{"compound": "potassium pyrocarbonate (K2C2O5)", "space_group": "C2", "method": "r2SCAN", "calculated lowest direct bandgap [eV]": 5.58}
{"compound": "Li2IBr", "space_group": "P3m1", "method": "HSE06", "E_f [eV/atom]": -1.52}
{"compound": "YAu8", "space_group": "I4/mmm", "method": "r2SCAN", "B0 [GPa]": 132}
{"compound": "hexagonal rubidium antimonide", "method": "r2SCAN+rVV10", "E_f [eV/atom]": -0.51}